Relaxed structures from a DFT study of an adlayer of Me-amd on Al/Cu-terminated θ-CuAl2(101)

They can include metastable forms and reference structures, such as a clean host or a free molecule. Learned potentials proposed many of the starting structures, and made any amorphous part.

A slab (Al64C24Cu32H54N12), relaxed in rev-vdW-DF2 with the first 40 atoms held:
186
Lattice="14.366 0 0 -5.9777 13.0633 0 0 0 25" pbc="T T F"
Al 4.841 0.175 6
Al 9.481 1.808 6
Al -0.245 3.441 6
Al 4.395 5.074 6
Al 9.035 6.707 6
Al -0.691 8.339 6
Al 3.949 9.972 6
Al 8.589 11.605 6
Cu 0.677 1.055 6.348
Cu 5.317 2.688 6.348
Cu 9.958 4.321 6.348
Cu 0.232 5.954 6.348
Cu 4.872 7.587 6.348
Cu 9.512 9.22 6.348
Cu -0.214 10.852 6.348
Cu 4.426 12.485 6.348
Al 12.49 0.901 6.696
Al 2.764 2.534 6.696
Al 7.404 4.167 6.696
Al -2.322 5.8 6.696
Al 2.318 7.433 6.696
Al 6.958 9.066 6.696
Al -2.768 10.699 6.696
Al 1.872 12.332 6.696
Al 7.045 1.556 7.896
Al 11.685 3.189 7.896
Al 1.959 4.822 7.896
Al 6.599 6.455 7.896
Al -3.127 8.088 7.896
Al 1.513 9.721 7.896
Al 6.153 11.353 7.896
Al -3.573 12.986 7.896
Cu 4.492 1.402 8.244
Cu 9.132 3.035 8.244
Cu -0.594 4.668 8.244
Cu 4.046 6.301 8.244
Cu 8.686 7.934 8.244
Cu -1.04 9.567 8.244
Cu 3.6 11.2 8.244
Cu 8.24 12.833 8.244
Al 10.008 0.657 8.586
Al 0.272 2.299 8.572
Al 4.907 3.921 8.595
Al 9.571 5.547 8.564
Al -0.165 7.188 8.59
Al 4.465 8.829 8.573
Al 9.101 10.453 8.595
Al -0.604 12.079 8.566
Al 12.464 0.888 9.63
Al 2.736 2.485 9.627
Al 7.353 4.155 9.649
Al 2.292 7.419 9.629
Al 6.93 9.011 9.629
Al -2.367 5.787 9.668
Al -2.818 10.688 9.651
Al 1.828 12.316 9.659
Cu 3.655 0.097 10.126
Cu 8.205 1.778 10.142
Cu 7.848 6.624 10.118
Cu -1.971 8.31 10.145
Cu -1.49 3.379 10.216
Cu 3.179 4.992 10.213
Cu 2.701 9.908 10.214
Cu 7.368 11.518 10.214
Al 10.278 3.421 10.545
Al 0.579 4.755 10.495
Al 0.101 9.945 10.548
Al 4.776 11.273 10.496
Al 0.916 0.014 10.621
Al 5.128 6.546 10.625
Al 9.802 8.253 10.748
Al 5.606 1.726 10.756
Al 9.897 0.555 11.535
Al -0.284 7.093 11.552
Cu 11.867 1.95 11.848
Cu 2.184 3.508 11.842
Cu 1.694 8.479 11.847
Cu 6.381 10.024 11.843
Cu 7.384 0.353 11.918
Cu 6.877 5.254 11.861
Cu -2.793 6.893 11.932
Cu -3.314 11.787 11.855
Al 0.051 2.228 12.064
Al 4.729 4.023 12.119
Al 9.463 5.563 12.142
Al 4.247 8.751 12.055
Al 8.918 10.548 12.123
Al -0.715 12.104 12.105
Al 2.91 1.264 12.165
Al 2.443 6.197 12.237
Al 7.159 7.793 12.176
Al 6.638 12.727 12.235
Al 8.006 3.082 12.265
Al -1.776 4.684 12.339
Al -2.185 9.617 12.275
Al 2.42 11.212 12.334
H 0.946 0.518 14.038
H 5.167 7.054 14.027
N 4.149 8.889 14.046
H 5.323 0.947 14.096
N -0.057 2.362 14.055
N 8.661 3.112 14.116
N 4.391 4.293 14.089
N 9.117 5.388 14.114
N 2.488 5.656 14.106
N -1.526 9.7 14.125
N 8.566 10.807 14.092
N -1.086 11.979 14.072
N 6.678 12.191 14.105
H 10.865 0.193 14.186
H 8.688 1.04 14.179
H 6.046 3.03 14.221
N -1.406 4.265 14.221
H 0.662 6.66 14.192
H 9.565 7.414 14.17
H -1.455 7.632 14.217
H -4.169 9.512 14.223
N 2.777 10.775 14.216
H 11.637 5.839 14.507
H 1.403 12.305 14.509
C 3.419 4.926 14.746
C 4.889 7.84 14.746
C 7.593 11.442 14.746
C 4.947 0.182 14.79
C 0.669 1.305 14.757
C -0.679 3.28 14.788
C 8.839 4.268 14.78
C 3.516 9.798 14.78
C -1.362 10.873 14.763
C 8.645 1.879 14.889
C 5.385 3.591 14.896
C 1.404 6.247 14.889
C 9.179 6.643 14.852
C -1.511 8.479 14.917
C 9.532 10.067 14.899
C 5.599 12.797 14.886
H 3.952 0.51 15.143
C -2.122 5.163 15.124
C 2.028 11.643 15.122
H 1.612 1.678 15.201
H 8.182 6.975 15.198
H 5.833 8.221 15.182
H 11.938 0.544 15.549
H 0.062 0.838 15.55
H 7.719 1.746 15.485
H 6.027 4.294 15.458
H 0.895 5.506 15.524
H 1.75 7.089 15.521
H 4.291 7.371 15.543
H -2.427 8.334 15.524
H -4.194 10.741 15.495
H 5.051 12.055 15.488
H 9.511 1.806 15.57
H 4.933 2.879 15.607
H -0.635 8.432 15.588
H 9.052 9.343 15.579
H 5.632 0.148 15.658
H -1.442 5.787 15.733
H 9.857 6.595 15.724
H 2.683 12.281 15.744
H 11.568 4.618 15.803
H 1.365 11.067 15.79
C -0.589 3.205 16.299
C 8.697 4.299 16.287
C 3.369 4.81 16.255
C 3.609 9.726 16.291
C -1.536 10.964 16.263
C 7.525 11.304 16.252
H 3.007 3.809 16.548
H 7.17 10.295 16.526
H -2.212 11.795 16.514
H 0.374 2.792 16.622
H 8.22 5.23 16.619
H 4.572 9.313 16.613
H 12.985 2.547 16.699
H 8.101 3.456 16.653
H 4.37 4.927 16.69
H 2.71 5.553 16.712
H 2.817 9.071 16.696
H -1.952 10.044 16.686
H 8.521 11.423 16.701
H 6.854 12.033 16.713
H -0.714 4.185 16.769
H 9.683 4.247 16.782
H 3.487 10.708 16.758
H -0.58 11.171 16.771

A slab (Al64C28Cu32H63N14), relaxed in rev-vdW-DF2 with the first 40 atoms held:
201
Lattice="14.366 0 0 -5.9777 13.0633 0 0 0 25" pbc="T T F"
Al 4.841 0.175 6
Al 9.481 1.808 6
Al -0.245 3.441 6
Al 4.395 5.074 6
Al 9.035 6.707 6
Al -0.691 8.339 6
Al 3.949 9.972 6
Al 8.589 11.605 6
Cu 0.677 1.055 6.348
Cu 5.317 2.688 6.348
Cu 9.958 4.321 6.348
Cu 0.232 5.954 6.348
Cu 4.872 7.587 6.348
Cu 9.512 9.22 6.348
Cu -0.214 10.852 6.348
Cu 4.426 12.485 6.348
Al 12.49 0.901 6.696
Al 2.764 2.534 6.696
Al 7.404 4.167 6.696
Al -2.322 5.8 6.696
Al 2.318 7.433 6.696
Al 6.958 9.066 6.696
Al -2.768 10.699 6.696
Al 1.872 12.332 6.696
Al 7.045 1.556 7.896
Al 11.685 3.189 7.896
Al 1.959 4.822 7.896
Al 6.599 6.455 7.896
Al -3.127 8.088 7.896
Al 1.513 9.721 7.896
Al 6.153 11.353 7.896
Al -3.573 12.986 7.896
Cu 4.492 1.402 8.244
Cu 9.132 3.035 8.244
Cu -0.594 4.668 8.244
Cu 4.046 6.301 8.244
Cu 8.686 7.934 8.244
Cu -1.04 9.567 8.244
Cu 3.6 11.2 8.244
Cu 8.24 12.833 8.244
Al 10.025 0.65 8.593
Al 0.315 2.277 8.61
Al 4.935 3.899 8.573
Al 9.632 5.527 8.558
Al -0.126 7.173 8.594
Al 4.525 8.811 8.581
Al 9.159 10.455 8.584
Al -0.569 12.076 8.596
Al 7.379 4.135 9.66
Al 6.965 9.066 9.748
Al 12.45 0.895 9.777
Al 2.73 2.538 9.77
Al -2.374 5.8 9.766
Al 2.293 7.409 9.79
Al -2.804 10.693 9.774
Al 1.842 12.323 9.799
Cu 7.861 6.607 10.008
Cu -1.438 3.377 10.141
Cu 3.231 4.998 10.147
Cu -1.881 8.274 10.124
Cu 2.805 9.892 10.15
Cu 3.667 0.118 10.157
Cu 8.294 1.751 10.207
Cu 7.425 11.535 10.195
Al 5.401 6.451 10.366
Al 9.974 8.014 10.446
Al 5.827 1.51 10.497
Al 10.425 3.165 10.488
Al 0.748 4.782 10.476
Al 0.332 9.66 10.482
Al 4.991 11.302 10.477
Al -4.795 12.947 10.487
Al 10.123 0.563 11.465
Al 0.384 2.226 11.521
Al 5.048 3.869 11.536
Al 9.563 5.45 11.47
Al -0.094 7.112 11.492
Al 4.677 8.774 11.499
Al 9.238 10.321 11.471
Al -0.494 11.99 11.506
Cu 7.031 5.329 11.905
Cu -2.759 6.953 12.046
Cu 12.107 2.085 12.098
Cu 2.442 3.718 12.132
Cu 2.051 8.501 12.085
Cu -3.094 11.801 12.08
Cu 7.551 0.392 12.176
Al 3.549 1.46 12.205
Al -1.532 4.752 12.174
Al 3.383 6.341 12.187
Al 7.468 7.78 12.152
Al -1.905 9.572 12.203
Cu 6.736 10.176 12.244
Al 2.82 11.211 12.2
Al 7.849 3.091 12.292
Al 7.274 12.897 12.252
H 10.089 1.255 14.012
N 11.657 2.62 14.01
H 10.124 5.595 14.049
N 3.855 5.997 14.011
N -3.196 7.389 13.969
H 5.012 7.718 13.994
N 3.241 10.744 14.021
N -3.351 12.174 14.04
H 4.702 12.215 14.046
N 3.823 1.094 14.065
H -0.088 1.525 14.114
N 2.367 4.249 14.115
N -1.46 4.556 14.077
N 2.062 8.759 14.073
N -1.73 9.156 14.081
H -4.484 10.409 14.104
N 7.369 0.722 14.178
H 5.084 2.763 14.197
N 7.913 2.961 14.217
H -0.698 6.473 14.196
H 1.328 6.825 14.198
H -0.04 10.326 14.238
N 7.473 12.699 14.155
H 7.927 5.036 14.314
N 6.948 10.442 14.288
H 0.522 3.362 14.406
H -0.227 12.523 14.407
C 10.203 6.53 14.62
H 9.193 6.986 14.633
H 6.995 8.377 14.552
C 3.2 0.088 14.72
C 10.791 1.707 14.724
C 12.23 3.578 14.711
C 3.21 5.059 14.73
C 4.787 6.885 14.675
C -2.579 8.303 14.691
C 2.668 9.738 14.715
H 1.33 11.751 14.716
C -4.068 11.158 14.794
C 4.039 11.708 14.757
C -0.341 0.767 14.862
C 7.663 1.807 14.865
C 4.548 2.07 14.864
H 1.883 2.329 14.853
C 1.511 3.364 14.879
C -0.883 5.627 14.866
H 5.75 6.391 14.904
C 1.476 7.687 14.854
C -0.887 10.035 14.868
C 7.19 11.595 14.88
C 0.762 12.676 14.862
C 8.004 4.181 15.005
H 11.351 0.884 15.202
C 6.862 9.285 15.161
H -1.407 10.954 15.188
H 0.075 5.343 15.332
H 0.49 7.959 15.265
H 3.422 12.48 15.255
H 0.585 0.493 15.394
H -4.906 11.586 15.355
H 5.283 1.581 15.512
H 10.196 2.216 15.495
H 3.883 2.66 15.507
H -3.421 10.641 15.514
H 4.669 11.22 15.513
H 13.343 1.235 15.59
H 8.957 4.268 15.561
H 4.378 7.317 15.605
H 7.173 4.271 15.728
H -1.56 5.974 15.659
H 10.475 6.263 15.657
H 2.115 7.369 15.692
H 5.885 9.2 15.675
H -0.477 9.545 15.765
H 1.372 3.667 15.932
H 7.657 9.277 15.931
H 0.615 12.828 15.944
C 3.204 0.124 16.235
C 12.17 3.613 16.226
C 3.505 4.997 16.216
C -2.822 8.392 16.186
C 2.702 9.79 16.23
C 7.746 1.795 16.384
H 4.594 4.937 16.369
H 10.464 8.456 16.389
C 7.122 11.733 16.392
H 2.913 1.119 16.603
H 11.912 2.636 16.648
H -1.224 3.918 16.637
H 11.422 4.342 16.58
H -2.338 9.262 16.64
H 3.626 9.336 16.629
H 2.669 10.828 16.584
H -1.758 12.992 16.617
H 8.463 2.545 16.736
H 3.045 4.138 16.71
H 3.163 5.908 16.732
H -2.451 7.494 16.707
H 1.853 9.254 16.668
H -3.446 12.446 16.676
H 6.733 12.722 16.669
H 8.075 0.815 16.753
H 6.471 10.973 16.835
H 6.78 2.03 16.859
H 8.112 11.633 16.868

A slab (Al64C28Cu32H63N14), relaxed in rev-vdW-DF2 with the first 40 atoms held:
201
Lattice="14.366 0 0 -5.9777 13.0633 0 0 0 25" pbc="T T F"
Al 4.841 0.175 6
Al 9.481 1.808 6
Al -0.245 3.441 6
Al 4.395 5.074 6
Al 9.035 6.707 6
Al -0.691 8.339 6
Al 3.949 9.972 6
Al 8.589 11.605 6
Cu 0.677 1.055 6.348
Cu 5.317 2.688 6.348
Cu 9.958 4.321 6.348
Cu 0.232 5.954 6.348
Cu 4.872 7.587 6.348
Cu 9.512 9.22 6.348
Cu -0.214 10.852 6.348
Cu 4.426 12.485 6.348
Al 12.49 0.901 6.696
Al 2.764 2.534 6.696
Al 7.404 4.167 6.696
Al -2.322 5.8 6.696
Al 2.318 7.433 6.696
Al 6.958 9.066 6.696
Al -2.768 10.699 6.696
Al 1.872 12.332 6.696
Al 7.045 1.556 7.896
Al 11.685 3.189 7.896
Al 1.959 4.822 7.896
Al 6.599 6.455 7.896
Al -3.127 8.088 7.896
Al 1.513 9.721 7.896
Al 6.153 11.353 7.896
Al -3.573 12.986 7.896
Cu 4.492 1.402 8.244
Cu 9.132 3.035 8.244
Cu -0.594 4.668 8.244
Cu 4.046 6.301 8.244
Cu 8.686 7.934 8.244
Cu -1.04 9.567 8.244
Cu 3.6 11.2 8.244
Cu 8.24 12.833 8.244
Al 10.021 0.631 8.576
Al 0.352 2.263 8.559
Al 4.974 3.906 8.598
Al 9.601 5.54 8.581
Al -0.126 7.188 8.577
Al 4.518 8.807 8.59
Al 9.131 10.445 8.598
Al -0.578 12.075 8.605
Al 12.47 0.875 9.658
Al 2.715 2.529 9.763
Al 7.388 4.116 9.825
Al -2.331 5.791 9.752
Al 2.278 7.412 9.771
Al 6.925 9.049 9.799
Al -2.808 10.693 9.772
Al 1.833 12.326 9.776
Cu -1.418 3.348 10.012
Cu 3.643 0.106 10.139
Cu 3.216 4.998 10.123
Cu 2.773 9.899 10.147
Cu 8.322 1.729 10.158
Cu 7.882 6.608 10.156
Cu -1.863 8.278 10.178
Cu 7.4 11.549 10.206
Al 10.498 3.165 10.359
Al 0.709 4.745 10.437
Al 5.835 1.502 10.473
Al 5.428 6.369 10.493
Al 10.054 8.032 10.459
Al 0.288 9.669 10.491
Al 4.935 11.301 10.487
Al -4.835 12.956 10.492
Al 10.146 0.592 11.542
Al 0.288 2.183 11.468
Al 5.007 3.831 11.504
Al 9.745 5.471 11.487
Al -0.061 7.047 11.46
Al 4.585 8.707 11.49
Al 9.229 10.358 11.471
Al -0.532 12.001 11.511
Cu 12.131 2.077 11.909
Cu 2.336 3.679 12.043
Cu 7.526 0.405 12.104
Cu 7.171 5.188 12.118
Cu -2.597 6.919 12.148
Cu 1.985 8.509 12.071
Cu -3.152 11.877 12.105
Al 3.558 1.481 12.171
Al -1.696 4.555 12.172
Al 3.192 6.293 12.202
Al 7.89 7.94 12.199
Cu 6.644 10.185 12.162
Al 2.67 11.223 12.197
Al 8.565 3.025 12.255
Al -2.031 9.617 12.259
Al 6.947 12.89 12.289
H 0.858 2.31 14.039
N 1.923 4.091 13.972
N 8.272 7.527 14.038
N 1.714 8.867 14.032
H 9.183 11.096 14.03
N -3.596 12.43 14.019
N 7.362 0.881 14.075
N 3.635 1.298 14.076
N 8.988 2.506 14.071
H 10.822 3.486 14.07
N 7.186 5.488 14.104
N 3.379 5.866 14.076
H 0.53 7.135 14.082
H 9.691 9.034 14.054
N 2.904 10.857 14.063
H 4.455 3.194 14.191
H 5.064 7.043 14.229
N -2.646 7.199 14.151
N -1.809 9.344 14.157
N 6.413 10.522 14.156
H -1.189 11.303 14.216
H 4.075 12.589 14.214
N 7.023 12.742 14.212
H 5.49 0.021 14.342
H 13.076 1.75 14.334
H 6.501 3.54 14.264
H 10.386 5.63 14.312
H 4.819 9.221 14.315
C 0.971 3.226 14.634
H 0.875 12.004 14.64
C 2.969 0.318 14.717
C 8.165 1.678 14.749
H -0.033 3.693 14.702
C 2.542 5.005 14.691
C 7.738 6.504 14.737
C 2.285 9.843 14.714
C -4.463 11.523 14.738
C 10.088 3.114 14.799
C 0.995 7.846 14.78
C -2.168 8.225 14.819
H 6.366 8.504 14.773
C 9.015 8.542 14.763
C 5.767 9.419 14.834
C 0.514 13.031 14.783
C 4.257 2.346 14.857
C 6.663 4.404 14.912
C 11.211 6.065 14.889
C 4.227 6.738 14.865
C -1.269 10.46 14.908
C 6.738 11.593 14.851
C 3.585 11.856 14.872
C 13.16 0.884 15.009
H -2.389 5.272 15.003
H 3.706 7.648 15.21
H 8.361 9.316 15.202
H -3.908 10.684 15.196
H 5.218 2.029 15.297
H -0.262 10.254 15.306
H 10.614 2.376 15.428
H 9.769 3.956 15.441
H 5.693 4.652 15.377
H 1.657 7.282 15.448
H 0.199 8.276 15.398
H -0.226 0.935 15.521
H 4.353 11.4 15.506
H -5.036 12.03 15.527
H 2.889 12.393 15.53
H 9.63 8.109 15.561
H 3.611 2.703 15.672
H 1.282 2.925 15.651
H 7.356 4.111 15.716
H 4.651 6.233 15.747
H -1.914 10.776 15.746
H 12.368 0.986 15.772
H 6.404 0.155 15.867
H 10.827 6.322 15.891
H 5.534 9.611 15.895
C 2.944 0.331 16.233
C 2.312 5.088 16.189
C 2.282 9.88 16.229
C 8.152 1.724 16.269
C 7.747 6.551 16.253
C -2.049 8.174 16.333
H 1.233 5.129 16.402
C 6.817 11.567 16.369
H 3.921 0.643 16.628
H 2.194 1.043 16.618
H 7.123 1.853 16.636
H 2.782 5.968 16.639
H 7.831 7.578 16.624
H 3.313 9.837 16.614
H 1.848 10.825 16.593
H -3.267 12.407 16.643
H 8.542 0.799 16.722
H 8.747 2.557 16.654
H 2.707 4.198 16.706
H 8.59 5.972 16.668
H 6.825 6.117 16.659
H -1.687 7.189 16.66
H -1.366 8.935 16.724
H 1.721 9.052 16.67
H 7.079 10.568 16.737
H 7.58 12.269 16.727
H -3.03 8.34 16.81
H 5.866 11.864 16.843

A slab (Al64C28Cu32H63N14), relaxed in rev-vdW-DF2 with the first 40 atoms held:
201
Lattice="14.366 0 0 -5.9777 13.0633 0 0 0 25" pbc="T T F"
Al 4.841 0.175 6
Al 9.481 1.808 6
Al -0.245 3.441 6
Al 4.395 5.074 6
Al 9.035 6.707 6
Al -0.691 8.339 6
Al 3.949 9.972 6
Al 8.589 11.605 6
Cu 0.677 1.055 6.348
Cu 5.317 2.688 6.348
Cu 9.958 4.321 6.348
Cu 0.232 5.954 6.348
Cu 4.872 7.587 6.348
Cu 9.512 9.22 6.348
Cu -0.214 10.852 6.348
Cu 4.426 12.485 6.348
Al 12.49 0.901 6.696
Al 2.764 2.534 6.696
Al 7.404 4.167 6.696
Al -2.322 5.8 6.696
Al 2.318 7.433 6.696
Al 6.958 9.066 6.696
Al -2.768 10.699 6.696
Al 1.872 12.332 6.696
Al 7.045 1.556 7.896
Al 11.685 3.189 7.896
Al 1.959 4.822 7.896
Al 6.599 6.455 7.896
Al -3.127 8.088 7.896
Al 1.513 9.721 7.896
Al 6.153 11.353 7.896
Al -3.573 12.986 7.896
Cu 4.492 1.402 8.244
Cu 9.132 3.035 8.244
Cu -0.594 4.668 8.244
Cu 4.046 6.301 8.244
Cu 8.686 7.934 8.244
Cu -1.04 9.567 8.244
Cu 3.6 11.2 8.244
Cu 8.24 12.833 8.244
Al 10.018 0.632 8.571
Al 0.353 2.258 8.562
Al 4.956 3.906 8.598
Al 9.61 5.543 8.579
Al -0.121 7.187 8.578
Al 4.521 8.81 8.595
Al 9.132 10.446 8.59
Al -0.579 12.076 8.608
Al 12.464 0.855 9.659
Al -2.313 5.793 9.743
Al 2.712 2.532 9.768
Al 7.375 4.137 9.789
Al 2.284 7.43 9.761
Al 6.93 9.047 9.803
Al -2.808 10.686 9.777
Al 1.836 12.329 9.773
Cu -1.416 3.327 10.011
Cu 3.648 0.109 10.146
Cu 8.314 1.728 10.15
Cu 3.2 5.004 10.125
Cu 7.888 6.616 10.147
Cu -1.854 8.263 10.192
Cu 2.779 9.915 10.151
Cu 7.405 11.535 10.21
Al 10.479 3.166 10.368
Al 5.828 1.51 10.485
Al 0.685 4.732 10.454
Al 5.41 6.388 10.484
Al 10.082 8.021 10.474
Al 0.291 9.679 10.479
Al 4.943 11.296 10.494
Al -4.832 12.951 10.489
Al 10.127 0.587 11.535
Al 0.294 2.168 11.488
Al 4.981 3.837 11.5
Al 9.751 5.496 11.499
Al -0.031 7.05 11.452
Al 4.591 8.72 11.505
Al 9.234 10.345 11.457
Al -0.511 12.012 11.52
Cu 12.118 2.03 11.899
Cu 7.53 0.429 12.127
Cu 2.319 3.694 12.063
Al -1.924 4.476 12.139
Cu 7.121 5.227 12.086
Cu 1.986 8.544 12.068
Cu -3.148 11.858 12.094
Al 3.522 1.478 12.183
Al 8.441 3.065 12.196
Al 3.144 6.31 12.194
Cu -2.528 6.891 12.236
Al 7.921 7.926 12.199
Cu 6.658 10.165 12.189
Al 2.682 11.242 12.21
Al -1.996 9.612 12.258
Al 6.935 12.854 12.3
N 8.91 2.718 14.021
H -0.025 3.387 13.977
N 1.892 4.196 13.982
H 10.044 4.458 14.032
N 8.36 7.449 14.011
N 1.724 8.912 14.027
H 9.883 8.856 13.983
H 9.204 10.997 13.999
N -3.608 12.378 14.006
N 7.444 0.951 14.11
N 3.621 1.248 14.083
N 7.119 5.504 14.075
N 3.356 5.963 14.077
H 0.399 7.287 14.06
N 2.974 10.86 14.068
H -1.029 11.308 14.134
H 4.382 3.164 14.215
H 6.364 3.58 14.223
H 4.186 7.841 14.206
N -1.799 9.394 14.162
N 6.556 10.45 14.208
H 4.118 12.61 14.204
N 7.001 12.716 14.227
H 12.991 1.729 14.294
N -2.275 7.126 14.28
H 6.078 8.44 14.322
H 5.604 0.052 14.393
H -2.214 5.056 14.529
C 0.883 3.368 14.607
C 2.943 0.268 14.712
C 8.272 1.77 14.733
H 1.206 2.314 14.666
C 9.851 3.596 14.687
C 2.595 5.043 14.707
C 7.771 6.459 14.711
C 9.234 8.364 14.718
C 2.336 9.858 14.715
C -4.473 11.462 14.715
C 4.082 6.956 14.843
C 0.965 7.914 14.763
H 0.995 12.079 14.806
C 6.596 0.048 14.86
C 4.199 2.313 14.879
H 10.827 3.107 14.864
C 6.513 4.451 14.867
C -2.057 8.279 14.88
C -1.252 10.534 14.876
C 6.806 11.558 14.883
C 3.674 11.853 14.869
C 13.056 0.885 14.998
C 6.106 9.309 14.979
C -2.341 5.96 15.145
H 5.096 6.628 15.118
H -3.911 10.646 15.205
H 5.16 2.026 15.339
H 5.523 4.741 15.263
H 8.684 9.154 15.258
H 1.608 7.251 15.353
H 9.877 7.834 15.43
H 5.085 9.468 15.37
H -0.314 10.283 15.397
H 4.487 11.4 15.447
H 0.25 8.376 15.452
H -5.081 11.971 15.476
H -0.366 0.98 15.566
H 0.575 3.713 15.609
H 9.469 3.985 15.646
H -1.941 10.974 15.616
H 3.007 12.363 15.578
H 12.211 0.986 15.705
H 3.525 2.65 15.678
H 7.136 4.138 15.72
H 11.056 5.866 15.675
H 3.561 7.274 15.761
H 6.747 9.064 15.843
H 6.462 0.324 15.921
H -1.534 5.952 15.902
C 2.879 0.299 16.227
C 8.556 1.704 16.221
C 2.609 5.005 16.225
C 7.838 6.466 16.226
C 2.341 9.879 16.231
H 9.644 1.663 16.384
C -2.132 8.405 16.393
C 6.891 11.521 16.398
H 3.854 0.586 16.643
H 2.143 1.042 16.58
H 2.249 4.046 16.61
H 3.633 5.157 16.595
H 8.584 5.744 16.599
H 8.105 7.452 16.62
H 3.369 9.96 16.615
H 1.795 10.759 16.608
H -3.377 12.39 16.646
H 8.108 0.833 16.704
H 8.19 2.605 16.739
H 1.982 5.796 16.668
H 6.868 6.18 16.655
H 1.889 8.983 16.665
H -2.532 9.386 16.678
H 7.532 10.686 16.718
H -2.778 7.633 16.826
H 7.305 12.444 16.814
H -1.144 8.308 16.874
H 5.905 11.356 16.863
